DFT results

| crystal | space group | system | functional | theoretical widest gap near the Fermi level [eV] | theoretical gap between filled and empty levels [eV] |
|---|---|---|---|---|---|
| ZrTeS4 | Pmn21 | P substituting for S (site 1 of 4), 1 in 16 | HSE06+D3(BJ) | 1.197 | 0.000 |
| orthorhombic CdZn$_{3}$STe$_{3}$ | Pmm2 | neutral point defect S$_{Te}$ (next to 1 Cd and 3 Zn), 32-atom cell | MS-B86bl | 0.795 | 0.795 |